[PET-MAD-S 1.6 (machine-learned potential)] cubic InN(110) surface, 7.1 Å film: surface energy = 1.5 J m⁻²
[PBE] WMo (Cmmm), (100) surface, 9.5 Å film: surface energy = 3.6 J m⁻²
[MACE-MPA-0 (machine-learned potential)] GeO4Th(110) surface (I41/amd), 12.8 Å film: surface energy = 1.0 J m⁻²
[PBEsol] GeSc2Te4(100) surface (I-4m2), 11.7 Å film: surface energy = 0.3 J m⁻²
[PET-OMAD-S+D3(BJ) (machine-learned potential)] Bi3SbSe2Te4(010) surface (Cm), 8.6 Å film: surface energy = 0.8 J m⁻²
[PBE] Hf2TiN3 (Immm), (001) surface, 9.4 Å film: surface energy = 2.7 J m⁻²
[MEAM (force field)] Cu5Ni(100) surface (C2/m), 8.2 Å film: surface energy = 1.2 J m⁻²
[PBE] C49-Si2Ti(001) surface, 8.9 Å film (remark: doubtful: it includes the strain energy of another functional's geometry): surface energy = 1.6 J m⁻²
[PBE] ordered W0.8Mo0.2(0001) surface (R-3m), 13.7 Å film (remark: doubtful: it includes the strain energy of another functional's geometry): surface energy = 3.6 J m⁻²
[LDA] Al4CuRu(100) surface (I422), 11.9 Å film (remark: doubtful: it includes the strain energy of another functional's geometry): surface energy = 2.0 J m⁻²
[PBEsol] CGeSi6(010) surface (Cm), 3.7 Å film: surface energy = 1.0 J m⁻²
[PET-OMat-S (machine-learned potential)] NiW(110) surface (P4/mmm), 5.6 Å film: surface energy = 2.8 J m⁻²
[MACE-MPA-0 (machine-learned potential)] O5Ta2(110) surface (Cmmm), 11.1 Å film: surface energy = 0.6 J m⁻²
[MACE-MPA-0 (machine-learned potential)] CuZn(11-20) surface (R-3m), 5.3 Å film: surface energy = 1.1 J m⁻²
[MACE-MPA-0+D3(BJ) (machine-learned potential)] Nb2O5(010) surface (Pmmn), 19.3 Å film: surface energy = 0.9 J m⁻²
[PBEsol] CuNiSb2(10-10) surface (P-3m1), 3.5 Å film: surface energy = 0.7 J m⁻²